Calculated properties

When migration of the Cs vacancy in rock-salt CsF (-1 charge state) is calculated with HSE, the single-hop diffusion barrier at the shortest hop distance of 4.25 Å is 0.65 eV. When Zr_i diffusion in 4H-SiC (+4 charge state) is calculated with r²SCAN (remark: this method missed its lab check), the ΔE_m for migration in the (0 0 1) plane is 1.76 eV.